Relaxed structures from a DFT study of HCO adsorbed on Mo(110) precovered with 2.3 acac per nm²

They can include metastable forms and reference structures, such as a clean host or a free molecule. Learned potentials proposed many of the starting structures, and made any amorphous part.

A slab (C21H29Mo100O9), relaxed in rev-vdW-DF2 with the first 50 atoms held:
159
Lattice="13.6343 0 0 -4.5448 12.8545 0 0 0 25" pbc="T T F"
Mo 0 0 6
Mo 2.727 0 6
Mo 5.454 0 6
Mo 8.181 0 6
Mo 10.907 0 6
Mo -0.909 2.571 6
Mo 1.818 2.571 6
Mo 4.545 2.571 6
Mo 7.272 2.571 6
Mo 9.998 2.571 6
Mo -1.818 5.142 6
Mo 0.909 5.142 6
Mo 3.636 5.142 6
Mo 6.363 5.142 6
Mo 9.089 5.142 6
Mo -2.727 7.713 6
Mo 0 7.713 6
Mo 2.727 7.713 6
Mo 5.454 7.713 6
Mo 8.181 7.713 6
Mo -3.636 10.284 6
Mo -0.909 10.284 6
Mo 1.818 10.284 6
Mo 4.545 10.284 6
Mo 7.272 10.284 6
Mo 0.909 1.286 8.226
Mo 3.636 1.286 8.226
Mo 6.363 1.286 8.226
Mo 9.089 1.286 8.226
Mo 11.816 1.286 8.226
Mo 0 3.856 8.226
Mo 2.727 3.856 8.226
Mo 5.454 3.856 8.226
Mo 8.181 3.856 8.226
Mo 10.907 3.856 8.226
Mo -0.909 6.427 8.226
Mo 1.818 6.427 8.226
Mo 4.545 6.427 8.226
Mo 7.272 6.427 8.226
Mo 9.999 6.427 8.226
Mo -1.818 8.998 8.226
Mo 0.909 8.998 8.226
Mo 3.636 8.998 8.226
Mo 6.363 8.998 8.226
Mo 9.089 8.998 8.226
Mo -2.727 11.569 8.226
Mo 0 11.569 8.226
Mo 2.727 11.569 8.226
Mo 5.454 11.569 8.226
Mo 8.181 11.569 8.226
Mo 13.631 0.001 10.446
Mo 11.811 5.144 10.431
Mo 3.643 5.152 10.367
Mo 8.15 7.681 10.425
Mo -0.923 10.308 10.409
Mo 1.809 10.266 10.449
Mo 4.55 10.283 10.419
Mo 7.28 10.298 10.444
Mo 3.625 12.813 10.425
Mo 2.71 0.008 10.455
Mo 5.442 0.028 10.492
Mo 10.909 0.01 10.466
Mo -0.892 2.587 10.459
Mo 1.82 2.557 10.469
Mo 4.55 2.569 10.526
Mo 7.282 2.578 10.475
Mo 9.989 2.582 10.462
Mo 0.885 5.144 10.455
Mo 6.336 5.124 10.48
Mo 9.056 5.144 10.459
Mo -2.719 7.718 10.486
Mo -0.003 7.7 10.464
Mo 2.748 7.698 10.466
Mo 5.46 7.724 10.481
Mo -3.618 10.279 10.472
Mo 0.892 9.032 12.526
Mo 6.423 1.245 12.636
Mo 9.08 1.319 12.63
Mo 11.815 1.326 12.615
Mo 10.942 3.847 12.596
Mo -0.104 3.898 12.648
Mo 2.702 3.933 12.568
Mo 1.85 6.47 12.623
Mo 10.054 6.539 12.616
Mo 6.377 9.017 12.607
Mo 9.06 9.009 12.615
Mo 3.719 9.097 12.648
Mo 0.033 11.625 12.591
Mo 2.764 11.609 12.646
Mo 5.461 11.599 12.626
Mo 8.206 11.576 12.577
Mo 0.959 1.258 12.679
Mo 5.394 3.791 12.661
Mo 8.244 3.976 12.69
Mo 4.511 6.343 12.695
Mo 7.271 6.43 12.657
Mo -0.91 6.456 12.702
Mo -1.653 9.096 12.667
Mo -2.821 11.571 12.658
Mo 3.486 1.27 12.906
O 2.201 8.143 14.031
O 6.899 12.481 14.057
O 5.338 2.149 14.167
O 0.476 2.596 14.245
C 1.857 2.845 14.154
O 9.564 3.845 14.331
O -1.227 7.721 14.341
O 6.812 7.698 14.319
O -2.514 10.143 14.299
O 2.285 12.703 14.358
C 10.162 0.108 14.534
C 10.269 1.583 14.472
C 3.078 7.092 14.521
C 4.436 7.674 14.456
C 9.151 2.53 14.62
C 5.681 6.923 14.631
C -2.461 7.091 14.596
C 9.965 7.973 14.579
C 9.936 9.453 14.621
C 1.107 11.967 14.58
H 4.49 8.784 14.704
C -0.132 12.796 14.665
H 11.272 1.994 14.772
C 4.407 1.393 14.887
H 2.274 2.858 15.168
H 9.141 7.552 15.169
H -0.906 12.316 15.278
H 2.138 10.301 15.502
H 9 11.179 15.523
H -1.54 5.434 15.632
H 1.455 6.146 15.588
H 5.286 11.137 15.637
H 7.397 3.208 15.668
H 6.91 5.514 15.686
C 9.155 10.11 15.736
H 0.373 10.298 15.748
C 1.263 10.943 15.687
C 8.204 2.471 15.793
C 5.94 6.02 15.815
C 11.263 6.143 15.773
C 2.504 6.436 15.757
C 5.17 12.223 15.774
H 7.74 1.481 15.879
H 5.167 5.247 15.913
H 10.338 5.561 15.88
H 8.174 9.63 15.859
H 3.067 5.528 16.008
H 4.111 12.424 15.976
C 4.086 1.963 16.234
H 3.942 3.053 16.185
H 2.543 7.13 16.617
H 5.776 12.536 16.644
H 3.189 1.495 16.664
H 8.748 2.701 16.729
H -2.193 6.719 16.7
H 9.714 10.023 16.687
H 1.4 11.452 16.66
H 5.975 6.61 16.75
H 4.934 1.771 16.917

A slab (C21H29Mo100O9), relaxed in rev-vdW-DF2 with the first 50 atoms held:
159
Lattice="13.6343 0 0 -4.5448 12.8545 0 0 0 25" pbc="T T F"
Mo 0 0 6
Mo 2.727 0 6
Mo 5.454 0 6
Mo 8.181 0 6
Mo 10.907 0 6
Mo -0.909 2.571 6
Mo 1.818 2.571 6
Mo 4.545 2.571 6
Mo 7.272 2.571 6
Mo 9.998 2.571 6
Mo -1.818 5.142 6
Mo 0.909 5.142 6
Mo 3.636 5.142 6
Mo 6.363 5.142 6
Mo 9.089 5.142 6
Mo -2.727 7.713 6
Mo 0 7.713 6
Mo 2.727 7.713 6
Mo 5.454 7.713 6
Mo 8.181 7.713 6
Mo -3.636 10.284 6
Mo -0.909 10.284 6
Mo 1.818 10.284 6
Mo 4.545 10.284 6
Mo 7.272 10.284 6
Mo 0.909 1.286 8.226
Mo 3.636 1.286 8.226
Mo 6.363 1.286 8.226
Mo 9.089 1.286 8.226
Mo 11.816 1.286 8.226
Mo 0 3.856 8.226
Mo 2.727 3.856 8.226
Mo 5.454 3.856 8.226
Mo 8.181 3.856 8.226
Mo 10.907 3.856 8.226
Mo -0.909 6.427 8.226
Mo 1.818 6.427 8.226
Mo 4.545 6.427 8.226
Mo 7.272 6.427 8.226
Mo 9.999 6.427 8.226
Mo -1.818 8.998 8.226
Mo 0.909 8.998 8.226
Mo 3.636 8.998 8.226
Mo 6.363 8.998 8.226
Mo 9.089 8.998 8.226
Mo -2.727 11.569 8.226
Mo 0 11.569 8.226
Mo 2.727 11.569 8.226
Mo 5.454 11.569 8.226
Mo 8.181 11.569 8.226
Mo 10.937 0.013 10.434
Mo 4.552 2.574 10.419
Mo 9.977 2.575 10.426
Mo 0.885 5.115 10.398
Mo 3.648 5.147 10.441
Mo 9.103 5.154 10.4
Mo 0.024 7.728 10.428
Mo 2.727 7.716 10.435
Mo -0.891 10.287 10.435
Mo -4.543 12.849 10.402
Mo 5.454 0.004 10.456
Mo -0.9 2.558 10.48
Mo 1.814 2.578 10.485
Mo 7.253 2.576 10.482
Mo -1.811 5.131 10.459
Mo 6.37 5.135 10.489
Mo -2.702 7.716 10.471
Mo 5.447 7.697 10.476
Mo 8.192 7.724 10.463
Mo 1.833 10.279 10.489
Mo 4.573 10.269 10.486
Mo 7.259 10.272 10.496
Mo 9.981 10.281 10.473
Mo -1.819 12.844 10.479
Mo 3.629 12.845 10.451
Mo 11.815 1.242 12.541
Mo 3.687 1.236 12.648
Mo 9.121 1.268 12.566
Mo 2.699 3.764 12.615
Mo 10.848 3.853 12.604
Mo 1.853 6.388 12.562
Mo 4.471 6.392 12.615
Mo 9.979 6.385 12.644
Mo -1.789 8.911 12.597
Mo 0.946 9.023 12.624
Mo 9.066 8.964 12.607
Mo -2.751 11.561 12.583
Mo 2.674 11.66 12.588
Mo 5.423 11.655 12.64
Mo 0.878 1.189 12.685
Mo 6.456 1.332 12.674
Mo 5.379 3.835 12.658
Mo -0.06 3.888 12.736
Mo 8.283 3.855 12.665
Mo -0.842 6.404 12.658
Mo 7.28 6.351 12.684
Mo 6.372 8.903 12.731
Mo 3.692 8.998 12.734
Mo -0.022 11.48 12.694
Mo 8.174 11.588 12.698
O 1.372 2.879 14.074
O 10.493 8.102 14.072
C 2.79 7.394 14.166
O 6.254 2.752 14.297
O 12.166 3.789 14.329
O 5.204 5.278 14.252
O 2.248 8.695 14.282
O 7.805 9.324 14.258
O -1.374 11.501 14.324
O 5.112 9.382 14.354
C 2.509 0.918 14.473
C 2.653 2.383 14.539
C -2.079 6.086 14.454
C -1.879 7.55 14.519
C -1.007 5.082 14.636
C -0.943 12.807 14.625
H 1.475 0.531 14.739
C 7.475 3.353 14.681
C 6.446 5.794 14.699
C 5.226 10.744 14.691
C 7.855 10.664 14.711
C 7.52 4.805 14.773
H 10.538 5.745 14.794
C 6.552 11.312 14.813
H 3.293 7.102 15.106
H 3.149 10.967 15.292
H 8.344 1.509 15.382
H 8.38 5.155 15.353
H 6.571 12.261 15.358
H 3.118 4.217 15.583
H -1.361 9.366 15.574
H 9.827 10.476 15.578
C 8.221 2.552 15.721
C 3.183 3.129 15.738
H 5.581 7.532 15.659
C -1.332 8.276 15.727
C 4.163 11.182 15.674
H 0.758 12.04 15.687
H 5.101 0.944 15.838
C 8.831 10.855 15.849
C 0.015 12.844 15.793
H 4.244 2.893 15.889
H 9.221 2.971 15.903
H 0.528 4.232 15.875
C -0.129 5.11 15.867
H 0.501 6.009 15.889
C 6.317 6.744 15.866
H -0.284 7.996 15.899
H 4.241 12.255 15.888
H 7.282 7.239 16.058
H 8.923 11.923 16.097
H 2.617 2.858 16.648
H -1.922 8.027 16.628
H 4.279 10.621 16.621
H 7.658 2.539 16.675
H -0.53 12.695 16.744
H -0.753 5.09 16.778
H 6.016 6.193 16.777
H 8.482 10.318 16.752

A slab (C21H29Mo100O9), relaxed in rev-vdW-DF2 with the first 50 atoms held:
159
Lattice="13.6343 0 0 -4.5448 12.8545 0 0 0 25" pbc="T T F"
Mo 0 0 6
Mo 2.727 0 6
Mo 5.454 0 6
Mo 8.181 0 6
Mo 10.907 0 6
Mo -0.909 2.571 6
Mo 1.818 2.571 6
Mo 4.545 2.571 6
Mo 7.272 2.571 6
Mo 9.998 2.571 6
Mo -1.818 5.142 6
Mo 0.909 5.142 6
Mo 3.636 5.142 6
Mo 6.363 5.142 6
Mo 9.089 5.142 6
Mo -2.727 7.713 6
Mo 0 7.713 6
Mo 2.727 7.713 6
Mo 5.454 7.713 6
Mo 8.181 7.713 6
Mo -3.636 10.284 6
Mo -0.909 10.284 6
Mo 1.818 10.284 6
Mo 4.545 10.284 6
Mo 7.272 10.284 6
Mo 0.909 1.286 8.226
Mo 3.636 1.286 8.226
Mo 6.363 1.286 8.226
Mo 9.089 1.286 8.226
Mo 11.816 1.286 8.226
Mo 0 3.856 8.226
Mo 2.727 3.856 8.226
Mo 5.454 3.856 8.226
Mo 8.181 3.856 8.226
Mo 10.907 3.856 8.226
Mo -0.909 6.427 8.226
Mo 1.818 6.427 8.226
Mo 4.545 6.427 8.226
Mo 7.272 6.427 8.226
Mo 9.999 6.427 8.226
Mo -1.818 8.998 8.226
Mo 0.909 8.998 8.226
Mo 3.636 8.998 8.226
Mo 6.363 8.998 8.226
Mo 9.089 8.998 8.226
Mo -2.727 11.569 8.226
Mo 0 11.569 8.226
Mo 2.727 11.569 8.226
Mo 5.454 11.569 8.226
Mo 8.181 11.569 8.226
Mo -0.901 2.584 10.42
Mo 1.809 2.562 10.442
Mo 4.549 2.578 10.401
Mo -1.815 5.13 10.404
Mo 3.615 5.122 10.434
Mo 9.087 5.156 10.421
Mo -2.722 7.717 10.436
Mo 2.747 7.743 10.423
Mo 8.161 7.738 10.42
Mo -3.633 10.293 10.427
Mo 1.848 10.295 10.446
Mo 0.007 0.025 10.452
Mo 9.982 2.549 10.484
Mo 7.26 2.584 10.471
Mo 6.351 5.137 10.489
Mo 0.885 5.153 10.476
Mo -0.002 7.714 10.48
Mo 5.427 7.683 10.462
Mo -0.913 10.272 10.457
Mo 4.598 10.274 10.475
Mo 7.282 10.313 10.464
Mo -1.802 12.834 10.48
Mo 0.897 12.844 10.479
Mo 3.626 12.843 10.484
Mo 6.352 12.849 10.537
Mo 9.945 6.435 12.523
Mo 0.853 1.348 12.605
Mo 3.588 1.411 12.639
Mo 2.759 3.835 12.569
Mo 10.841 3.839 12.567
Mo 0.044 3.894 12.626
Mo 5.433 3.879 12.639
Mo 1.834 6.397 12.629
Mo 7.362 6.459 12.633
Mo -1.888 8.958 12.619
Mo 9.111 9.011 12.565
Mo 2.792 11.492 12.596
Mo -2.683 11.624 12.633
Mo 8.321 11.55 12.648
Mo 6.264 1.263 12.682
Mo 9.017 1.296 12.667
Mo 11.923 1.393 12.745
Mo 8.21 3.809 12.717
Mo -1.078 6.369 12.668
Mo 4.404 6.406 12.73
Mo 6.331 8.831 12.744
Mo 0.891 8.945 12.662
Mo 3.593 9.016 12.657
Mo -0.006 11.478 12.69
Mo 5.503 11.616 12.757
O 6.729 4.861 14.009
O 10.248 0.47 14.135
C 7.665 9.879 14.075
O 1.448 12.093 14.114
O 7.036 11.133 14.229
O -0.233 5.288 14.269
O -1.31 7.831 14.269
O 4 7.845 14.345
O -1.308 11.972 14.297
O 8.636 2.623 14.393
C 5.704 5.861 14.503
C 6.329 7.256 14.543
C 11.084 2.685 14.601
C 9.774 3.403 14.613
C 0.976 5.911 14.647
C -0.05 8.362 14.642
C 3.32 0.475 14.671
C 1.042 7.377 14.667
C 5.294 8.334 14.675
C 5.955 0.499 14.754
C 11.239 1.23 14.791
C 4.624 1.068 14.857
H 8.095 9.543 15.041
H 1.215 0.662 15.18
H 11.849 3.231 15.169
H 1.923 7.725 15.217
H 7.162 7.38 15.265
H 4.6 2.002 15.426
H 1.841 4.112 15.47
H 7.912 0.268 15.622
C 2.21 0.873 15.618
H 8.694 5.003 15.601
C 9.605 4.405 15.739
H -0.911 10.061 15.667
H 4.76 4.395 15.806
H 10.469 5.086 15.777
C 1.653 5.158 15.763
C -0.14 9.296 15.828
H 4.542 10.025 15.771
C 6.912 0.621 15.909
H 2.26 1.941 15.868
C 5.257 5.376 15.864
C 5.223 9.174 15.927
H 2.606 5.626 16.03
H 0.822 9.809 15.982
H 7.593 12.502 15.951
C 11.775 0.674 16.076
H 7.001 1.671 16.22
H 6.204 9.569 16.217
H 4.555 6.101 16.3
H 12.596 1.312 16.432
H 6.128 5.295 16.541
H 2.287 0.283 16.552
H 9.532 3.874 16.707
H 0.997 5.154 16.655
H -0.382 8.724 16.743
H 6.552 0.024 16.767
H 10.982 0.675 16.848
H 4.829 8.566 16.763

A slab (C21H29Mo100O9), relaxed in rev-vdW-DF2 with the first 50 atoms held:
159
Lattice="13.6343 0 0 -4.5448 12.8545 0 0 0 25" pbc="T T F"
Mo 0 0 6
Mo 2.727 0 6
Mo 5.454 0 6
Mo 8.181 0 6
Mo 10.907 0 6
Mo -0.909 2.571 6
Mo 1.818 2.571 6
Mo 4.545 2.571 6
Mo 7.272 2.571 6
Mo 9.998 2.571 6
Mo -1.818 5.142 6
Mo 0.909 5.142 6
Mo 3.636 5.142 6
Mo 6.363 5.142 6
Mo 9.089 5.142 6
Mo -2.727 7.713 6
Mo 0 7.713 6
Mo 2.727 7.713 6
Mo 5.454 7.713 6
Mo 8.181 7.713 6
Mo -3.636 10.284 6
Mo -0.909 10.284 6
Mo 1.818 10.284 6
Mo 4.545 10.284 6
Mo 7.272 10.284 6
Mo 0.909 1.286 8.226
Mo 3.636 1.286 8.226
Mo 6.363 1.286 8.226
Mo 9.089 1.286 8.226
Mo 11.816 1.286 8.226
Mo 0 3.856 8.226
Mo 2.727 3.856 8.226
Mo 5.454 3.856 8.226
Mo 8.181 3.856 8.226
Mo 10.907 3.856 8.226
Mo -0.909 6.427 8.226
Mo 1.818 6.427 8.226
Mo 4.545 6.427 8.226
Mo 7.272 6.427 8.226
Mo 9.999 6.427 8.226
Mo -1.818 8.998 8.226
Mo 0.909 8.998 8.226
Mo 3.636 8.998 8.226
Mo 6.363 8.998 8.226
Mo 9.089 8.998 8.226
Mo -2.727 11.569 8.226
Mo 0 11.569 8.226
Mo 2.727 11.569 8.226
Mo 5.454 11.569 8.226
Mo 8.181 11.569 8.226
Mo 0.018 0.007 10.445
Mo 5.469 0.012 10.406
Mo 10.929 0.026 10.421
Mo 4.552 2.551 10.417
Mo 9.963 2.572 10.419
Mo 0.861 5.108 10.382
Mo 3.63 5.143 10.446
Mo 9.094 5.154 10.384
Mo 2.727 7.714 10.448
Mo 3.629 12.853 10.44
Mo 1.825 2.554 10.456
Mo 7.247 2.59 10.494
Mo 12.698 2.575 10.456
Mo 6.354 5.146 10.491
Mo 11.809 5.154 10.49
Mo -2.683 7.704 10.475
Mo 0.006 7.738 10.457
Mo 5.444 7.717 10.453
Mo 8.196 7.727 10.453
Mo -0.925 10.293 10.491
Mo 1.835 10.27 10.487
Mo 4.575 10.274 10.466
Mo 7.266 10.275 10.476
Mo 9.996 10.269 10.468
Mo -1.817 12.831 10.492
Mo 2.666 3.854 12.534
Mo 3.632 1.21 12.649
Mo 0.825 1.281 12.621
Mo 6.405 1.324 12.64
Mo 9.137 1.322 12.58
Mo 11.83 1.288 12.55
Mo 0.057 3.868 12.616
Mo 1.824 6.391 12.56
Mo 9.959 6.436 12.63
Mo 9.105 8.937 12.583
Mo 2.715 11.672 12.573
Mo 5.399 11.683 12.614
Mo 5.3 3.801 12.653
Mo 8.236 3.881 12.662
Mo 10.887 3.902 12.703
Mo 4.516 6.4 12.683
Mo 7.233 6.374 12.654
Mo -0.772 6.476 12.688
Mo -1.796 9.018 12.725
Mo 3.723 9.006 12.726
Mo 6.378 8.967 12.709
Mo 0.976 9.055 12.656
Mo -2.832 11.539 12.712
Mo 0.117 11.575 12.658
Mo 8.123 11.57 12.674
C 2.785 7.409 14.148
O 1.595 0.22 14.25
O 7.839 9.584 14.156
O 6.171 2.732 14.262
O -0.518 4.988 14.266
O 4.903 5.155 14.332
O -1.579 7.494 14.326
O 2.291 8.725 14.274
O -1.962 10.539 14.335
O 5.123 9.432 14.354
C 7.354 3.402 14.639
C 11.864 4.45 14.644
C 7.32 4.893 14.598
C 6.122 5.77 14.636
C 2.852 0.728 14.667
C 10.768 5.432 14.699
C 10.837 6.897 14.681
C 5.166 10.796 14.689
C 7.789 10.874 14.748
C -0.731 11.117 14.706
C 6.449 11.424 14.844
C -0.638 12.574 14.76
H 3.19 7.054 15.111
H 8.112 5.305 15.232
H 3.053 10.999 15.169
H 4.784 0.062 15.319
H 9.934 5.081 15.313
H 6.411 12.382 15.371
H 2.027 2.539 15.495
H 0.017 9.262 15.544
H 8.209 1.685 15.621
H -0.867 2.733 15.574
H 10.093 8.712 15.575
H 9.764 10.827 15.643
C 4.043 11.214 15.611
H 5.228 7.435 15.705
C 2.751 1.755 15.769
C 7.999 2.744 15.835
C 12.005 3.492 15.807
C 6.035 6.702 15.826
C 10.145 7.64 15.799
C -0.047 10.33 15.8
H 4.101 12.286 15.84
H 3.727 2.235 15.932
H 6.97 7.268 15.943
C 8.732 11.1 15.899
H 11.059 2.97 16.006
H 9.126 7.267 15.961
H 0.967 10.705 15.991
H 8.942 3.235 16.106
H 8.731 12.168 16.163
H 4.103 10.641 16.557
H 2.424 1.286 16.716
H 7.318 2.795 16.706
H -1.322 4.034 16.721
H 5.857 6.115 16.746
H 10.719 7.512 16.736
H -0.636 10.421 16.732
H 8.408 10.522 16.785

A slab (C20H28Mo100O8), relaxed in rev-vdW-DF2 with the first 50 atoms held:
156
Lattice="13.6343 0 0 -4.5448 12.8545 0 0 0 25" pbc="T T F"
Mo 0 0 6
Mo 2.727 0 6
Mo 5.454 0 6
Mo 8.181 0 6
Mo 10.907 0 6
Mo -0.909 2.571 6
Mo 1.818 2.571 6
Mo 4.545 2.571 6
Mo 7.272 2.571 6
Mo 9.998 2.571 6
Mo -1.818 5.142 6
Mo 0.909 5.142 6
Mo 3.636 5.142 6
Mo 6.363 5.142 6
Mo 9.089 5.142 6
Mo -2.727 7.713 6
Mo 0 7.713 6
Mo 2.727 7.713 6
Mo 5.454 7.713 6
Mo 8.181 7.713 6
Mo -3.636 10.284 6
Mo -0.909 10.284 6
Mo 1.818 10.284 6
Mo 4.545 10.284 6
Mo 7.272 10.284 6
Mo 0.909 1.286 8.226
Mo 3.636 1.286 8.226
Mo 6.363 1.286 8.226
Mo 9.089 1.286 8.226
Mo 11.816 1.286 8.226
Mo 0 3.856 8.226
Mo 2.727 3.856 8.226
Mo 5.454 3.856 8.226
Mo 8.181 3.856 8.226
Mo 10.907 3.856 8.226
Mo -0.909 6.427 8.226
Mo 1.818 6.427 8.226
Mo 4.545 6.427 8.226
Mo 7.272 6.427 8.226
Mo 9.999 6.427 8.226
Mo -1.818 8.998 8.226
Mo 0.909 8.998 8.226
Mo 3.636 8.998 8.226
Mo 6.363 8.998 8.226
Mo 9.089 8.998 8.226
Mo -2.727 11.569 8.226
Mo 0 11.569 8.226
Mo 2.727 11.569 8.226
Mo 5.454 11.569 8.226
Mo 8.181 11.569 8.226
Mo 0.018 0.011 10.437
Mo 5.461 0.018 10.424
Mo 10.926 0.022 10.416
Mo 4.54 2.54 10.434
Mo 9.966 2.574 10.416
Mo 12.698 2.587 10.441
Mo 0.889 5.139 10.436
Mo 3.648 5.136 10.438
Mo 9.091 5.144 10.382
Mo 2.73 7.707 10.428
Mo 8.199 7.724 10.447
Mo 3.633 12.85 10.441
Mo 1.817 2.56 10.462
Mo 7.242 2.583 10.494
Mo 6.362 5.131 10.489
Mo -1.815 5.157 10.493
Mo -2.699 7.706 10.478
Mo -0.003 7.745 10.454
Mo 5.453 7.702 10.459
Mo -0.929 10.299 10.491
Mo 1.823 10.281 10.46
Mo 4.563 10.26 10.483
Mo 7.272 10.278 10.491
Mo 9.996 10.268 10.469
Mo -1.822 12.822 10.472
Mo 11.832 1.293 12.547
Mo 2.675 3.845 12.542
Mo 1.877 6.444 12.535
Mo 0.814 1.335 12.583
Mo 6.417 1.305 12.648
Mo 9.138 1.298 12.574
Mo 4.493 6.373 12.639
Mo 9.958 6.433 12.629
Mo 9.064 8.943 12.617
Mo 1.005 9.003 12.564
Mo 2.71 11.637 12.597
Mo 5.409 11.686 12.641
Mo 3.609 1.202 12.681
Mo 5.29 3.769 12.672
Mo 0.042 3.895 12.668
Mo 8.239 3.863 12.657
Mo 10.913 3.905 12.678
Mo 7.254 6.356 12.659
Mo -0.751 6.508 12.693
Mo 6.383 8.932 12.698
Mo -1.837 9.034 12.715
Mo 3.684 9.033 12.651
Mo -2.788 11.537 12.703
Mo 0.14 11.567 12.653
Mo 8.145 11.595 12.664
O 1.91 0.324 14.084
O 6.204 2.734 14.267
O -0.421 5.067 14.314
O 4.978 5.206 14.292
O -1.599 7.511 14.309
O 5.055 9.441 14.28
O 7.82 9.398 14.254
O -1.919 10.533 14.344
C 11.97 4.473 14.614
C 10.812 5.398 14.627
C 6.208 5.792 14.641
C 7.389 3.401 14.652
C 7.365 4.88 14.653
C 10.833 6.878 14.663
C 7.826 10.743 14.71
C 5.186 10.785 14.685
C -0.66 11.04 14.719
C 3.101 0.696 14.754
C 6.506 11.347 14.821
C -0.498 12.461 14.887
H 0.203 9.104 15.224
H 3.107 11.03 15.234
H 10.002 5.011 15.251
H 8.174 5.281 15.272
H 6.509 12.296 15.366
H 0.41 12.741 15.432
H 8.273 1.65 15.546
H 2.274 2.532 15.505
H -0.73 2.799 15.595
H 9.804 10.709 15.613
H 5.224 7.422 15.655
H 10.091 8.627 15.677
C 0.077 10.112 15.657
C 4.113 11.204 15.66
C 2.935 1.718 15.842
C 8.065 2.701 15.806
C 12.086 3.511 15.78
C 6.073 6.743 15.81
C 10.171 7.546 15.842
H 11.159 2.933 15.908
H 6.974 7.364 15.921
H 1.066 10.511 15.916
C 8.777 11.014 15.853
H 4.201 12.269 15.914
H 9.162 7.149 16.019
H 3.913 2.156 16.091
H 9.012 3.185 16.073
H 8.795 12.094 16.065
H -0.509 9.989 16.588
H 4.193 10.607 16.589
H 7.405 2.715 16.695
H -1.336 4.062 16.715
H 5.911 6.174 16.744
H 2.506 1.266 16.756
H 10.778 7.378 16.752
H 8.445 10.486 16.768
